First-principles data

GaN, defect pair of Be in an interstitial position and Li replacing Ga, charge +1, spin 1/2, about Cs symmetry, nucleus: Ga with 4 N at 1.94 to 1.95 Å, 4.73 Å from the atom with the most spin, mean of 2 alike
functional: DD-PBE0 on HSE06 geometries
remark: the isotropic part lacks core polarization
Fermi contact term for ⁶⁹Ga: -7.54 MHz
Ga-69 dipolar hyperfine constant A_dip (A∥ = A_iso + 2A_dip): 2.32 MHz